{"formula": "surface-bound NH3 on aluminum-terminated Al3Ti(110)", "xc": "RPBE//rev-vdW-DF2", "remark": "the same calculation in rev-vdW-DF2 missed its lab check", "adsorption energy E_ads (negative = bound) [eV]": -0.51}
{"formula": "In-Ga-Zn oxide (amorphous, 1:3:2 metal atomic ratio)", "case": "Zn atom (neighbours O at 1.87, 1.96, 2.05 and 2.08 Å; nearest metal Ga at 2.79 Å; 2.65 Å from the defect) at interstitial H (charge +1; as a hydroxyl; nearest metals Ga at 2.5 Å, Zn at 2.6 Å, Zn at 2.6 Å, Zn at 2.7 Å and Zn at 2.7 Å)", "xc": "r2SCAN ΔSCF", "remark": "not checked against measurements; a learned potential made the glass; without the cell's charged background, about 0.2 eV higher per unit of positive charge", "Zn 2p BE shift vs. mean Zn BE of the defect-free film [eV]": 0.32}
{"formula": "AlH2(acac) adsorbed on Al-terminated RuAl(100)", "case": "acac: acetylacetonate", "xc": "detailed balance with unit sticking on optB88-vdW//rev-vdW-DF2", "remark": "the same calculation in rev-vdW-DF2 missed its lab check on binding energies", "log10(k_des/s⁻¹) at 200 °C": -11.2, "log10(k_des/s⁻¹) at 300 °C": -5.6, "log10(k_des/s⁻¹) at 400 °C": -1.7}
{"formula": "sinoite (Si2N2O)", "case": "phosphorus substituting for silicon paired with hydrogen at an interstitial site, charge -1, spin 1/2, about C1 symmetry, nucleus: Si with 3 N at 1.64 to 1.75 Å and 1 O at 1.65 Å, 4.1 Å from the atom with the most spin", "xc": "PBEsol on HSE06 geometries", "remark": "this charge is never the stable one", "net unpaired spin inside the atomic Voronoi polyhedron [electrons]": 0.010}
{"formula": "fragmentation of an isolated SiF3(OAc) molecule into SiF3⁻ and OAc upon electron attachment", "xc": "B2GP-PLYP-D3(BJ)//ωB97X-D3(BJ)", "remark": "not checked against measurements", "0 K thermochemical limit for the reaction [eV]": 3.02}
{"formula": "R3m phase of InGaZnO4 with titanium impurities occupying 6.25% of the indium lattice sites (7.7×10²⁰ per cm³)", "case": "Ga and Zn on separate crystal planes, periodically arranged neutral dopants, cell fixed to the undoped r2SCAN one, spin-orbit interaction omitted", "xc": "TASK on r2SCAN geometries", "remark": "not checked against measurements; the band is ill-defined, so it's taken as rigid; dopant states pin the Fermi level, so the carrier count is an estimate", "electron Fermi energy referenced to the conduction band edge [eV]": 0.758}
{"formula": "Ga-substituted Pbca Hf0.5Zr0.5O2 (antipolar orthorhombic), Ga/(all cations) = 6.25%, compensating O vacancy site fraction = 1.56%", "case": "coherent with the (001) plane of the polar phase at 0% biaxial strain, in its own most stable orientation, one SQS supercell (Hf15Zr15Ga2O63)", "xc": "r2SCAN+rVV10", "remark": "not checked against measurements", "energy difference from the polar Pca2_1 film, E − E_film(Pca2_1) [meV per formula unit]": -2.1}
{"formula": "Rh self-diffusion along the coincidence interface of Rh(111) with Si-terminated 3C-SiC(111)", "case": "4:3 coincidence cell, rotation angle 30°, SiC strained by 0.7% and 0.7%", "xc": "DFT-PBEsol", "remark": "the same calculation in r2SCAN missed its lab check; an idealized interface; may depend on the cell's width", "Em(V_Rh) along [-101] [eV]": 1.67, "Em(V_Rh) along [1-21] [eV]": 1.67}
{"formula": "hydroxylated bixbyite In2O3(111) (3.4 bridging OH nm⁻²) after exchange of 0.6 OH nm⁻² for F", "case": "1.78 nm² surface cell", "xc": "r2SCAN+rVV10", "remark": "from a provisional projection", "initial mean ICOHP of intact In–O backbonds, surface In later bonded to 1 added F [eV]": -3.42, "mean ICOHP of remaining indium–oxygen back bonds after the modification at surface In attached to 1 added F [eV]": -3.47}
{"formula": "orthorhombic Mg2Cu", "sg": "Fddd", "case": "crystal structure from r²SCAN, cell edges a, b, c in order of increasing length", "xc": "HSE06 + Boltzmann transport with a constant mean free path", "remark": "not checked against measurements", "transverse ordinary magnetoresistance Δρ/ρ0 (three-axis mean, B × mean free path = 100 T·nm) [%]": 4.3, "transverse ordinary magnetoresistance Δρ/ρ0 (three-axis mean, B × mean free path = 1000 T·nm) [%]": 87, "orbital LMR at B × MFP = 100 T nm (mean of three axes) [%]": 2.1, "orbital LMR at B × MFP = 1000 T nm (mean of three axes) [%]": 32}
{"formula": "amorphous Ta2O5 with 4.7 OH per nm²", "case": "inhibitor layer of trimethoxy(propyl)silane (bound by Si(nPr)(OMe)3 + H* → SiC5H13O2* + CH4O), 1.27 nm² cell", "xc": "r2SCAN+rVV10", "remark": "this method missed its lab check on layers' densities and losses; one patch of a glass that a learned potential made; the slab has a lower form", "saturation density of molecules, until sites are exhausted or further molecules bind over 0.5 eV more weakly than the first [molecules per nm²]": 1.6}
{"formula": "HiPr-amd adsorbed on Si-terminated NiSi2(111)", "case": "HiPr-amd: N,N'-diisopropylacetamidine", "xc": "rev-vdW-DF2", "remark": "this method missed its lab check", "adsorption energy E_ads (negative = bound) [eV]": -1.43, "formation energy w.r.t. CH4(g) + NH3(g) + H2(g) [eV]": 5.27}
{"formula": "Nb on Hf's site beside a vacancy of S in free-standing monolayer 1T-HfS2", "xc": "r2SCAN+rVV10", "remark": "depends on the cell's size; not checked against measurements", "pairing energy for neutral pair from neutral constituents (positive if bound) [eV]": 0.70}
{"formula": "hcp Ru(0001) – CsCl-type ScAl(110) heterointerface", "case": "stack given from the bottom upwards, 10:4 matched surface cells, coherency strain up to 0.9%, azimuthal misorientation 6° between successive crystals' close-packed rows", "xc": "DFT (r2SCAN)", "remark": "an idealized interface", "d_int between the lower Ru and the upper ScAl [Å]": 2.18, "interfacial Ru-Al bond length (shortest), lower Ru and upper ScAl [Å]": 2.51, "interfacial Ru-Sc bond length (shortest), lower Ru and upper ScAl [Å]": 2.62}
{"formula": "amorphous In-Ga oxide (In:Ga = 1:5)", "case": "O atom (bonded to 3 Ga; 3.17 Å from the defect) at an O vacancy holding one H (charge +1; as H on metal; the missing O was bonded to 1 In and 3 Ga; nearest metals Ga at 2.0 Å, In at 2.3 Å, Ga at 2.4 Å, Ga at 2.9 Å and In at 3.6 Å)", "xc": "LAK on r2SCAN geometries", "remark": "such values missed their lab check; a learned potential made the glass", "C_Q (e²qQ/h) of ¹⁷O [MHz]": 6.36}
{"formula": "In-Ga-Zn oxide (amorphous, 10:1:1 metal atomic ratio)", "case": "O atom (bonded to 2 In and 2 Zn at 1.91 to 2.21 Å), no defects, quench #2", "xc": "r2SCAN with semicore states", "remark": "such values missed their lab check; a learned potential made the glass", "C_Q (e²qQ/h) of ¹⁷O [MHz]": 2.85}
{"formula": "gaseous TiMeCl2", "case": "name: dichloro(methyl)titanium", "xc": "CCSD(T)//ωB97X-D3(BJ)", "remark": "not checked against measurements", "IE_v [eV]": 8.60, "adiabatic ionization potential [eV]": 8.18, "EA_vert [eV]": 1.11, "AEA [eV]": 1.45, "vertical photodetachment energy of the anion [eV]": 1.90}
{"formula": "formation of the IrH(PF3)⁺/PF3⁻ ion pair in electron collisions with free IrH(PF3)2 molecules", "xc": "r2SCAN-D4//ωB97X-D3(BJ)", "remark": "not checked against measurements", "0 K thermochemical limit for the reaction [eV]": 10.27}
{"formula": "methylated amorphous SiO2 (a model of SiOCH), with 2.8 Si-CH3 and 1.4 OH per nm²", "case": "reaction O-H* + Mo(cht)(CO)3 → O-Mo(CO)3(cht·H)* (Mo(cht)(CO)3 = tricarbonyl(cycloheptatriene)molybdenum), 1.45 nm² cell", "xc": "rev-vdW-DF2//r2SCAN+rVV10", "remark": "r2SCAN+rVV10 missed its lab check on barriers; a lower path may exist; a structure isn't fully relaxed; one patch of a glass that a learned potential made; the slab may have a lower form", "transition-state energy relative to the adsorbed state [eV]": 0.88, "apparent activation energy relative to the separated reactants [eV]": 0.16}
{"formula": "O vacancy with added N near the amorphous HfO2/amorphous In2O3 interface", "case": "depth in a-HfO2 = 1.0 Å, relative to interface 1", "xc": "hybrid DFT (HSE06)", "remark": "one site in one model; this method missed its lab check", "isotropic 14N hyperfine parameter at the most spin-polarized atom in charge state +4 [MHz]": 44.2}
{"formula": "hydrogenated amorphous silicon carbon nitride (SiCN:H) with 39 at.% H (model composition Si36N22C28H54)", "case": "one NH3 molecule, bottleneck of a single cell, ring of 13 Si + 10 C + 3 N, center 1.84 Å from nearest unperturbed host atom, min. contact H–H 2.01 Å", "xc": "PBE0-D3(BJ) on r2SCAN+rVV10 geometries", "remark": "not checked against measurements; the glass is a bond-switching model", "overall permeation barrier along the optimal minimum-energy path (MEP) through the glass, referenced to the isolated gas species [eV]": 0.36, "migration barrier from the lowest-energy site to the highest saddle point on the most favorable path through the glass [eV]": 0.86}
{"formula": "Re substituting for S in free-standing monolayer 2H-MoS2", "xc": "r2SCAN+rVV10", "stable defect charge q (EF = midgap) [e]": 0.00}
{"formula": "the reaction CH2NH* → CH2* + NH* on Si-terminated C54-TiSi2(111)", "xc": "harmonic transition-state theory on RPBE//rev-vdW-DF2", "lg(k_fwd/s⁻¹) at 200 °C": 1.0, "lg(k_fwd/s⁻¹) at 300 °C": 3.2, "lg(k_fwd/s⁻¹) at 400 °C": 4.8, "log10 of the reverse rate coefficient in s⁻¹ per surface site at 300 °C, for unit coverages of the reacting species": 1.5, "log10 of the reactive sticking coefficient at 300 °C": -6.6}
{"formula": "gas-phase dissociative electron attachment e⁻ + GaMe(AsH3) → Ga(AsH3) + CH3⁻", "xc": "r2SCAN-D4//ωB97X-D3(BJ)", "remark": "not checked against measurements", "0 K thermochemical limit for the reaction [eV]": 2.46}